DFT results

* trigonal Ni18Co5O24 (P-3m1, No. 164): r2SCAN+U (remark: the magnetic order is undecided) net spin moment 0.02 μB per atom
* V3WO10 (Pm), (001) surface: r²SCAN surface energy γ 0.28 J m⁻²
* monoclinic MoO3 (C2/c, No. 15): DFT-LDA net spin moment 0.00 μB per atom
* CdBeTe2 (Pmc21): r2SCAN+rVV10 ΔH_f -0.45 eV/atom
* monoclinic HgCdZn(SH)S2Cl (Pm, No. 6), (0 0 1) slab: r2SCAN+rVV10 (remark: from the mean of two unlike faces) χ (semilocal DFT) 4.58 eV, semilocal ionization energy 6.40 eV
* tetragonal CaMnSi (P4/nmm, No. 129): HSE calculated VBM–CBM gap 0.41 eV
* monoclinic Tl3CdICl4 (C2/m, No. 12): r2SCAN+rVV10 calculated VBM–CBM gap 2.55 eV
* TiVO4 (C2/m): r²SCAN shear modulus G 63 GPa, Young modulus 169 GPa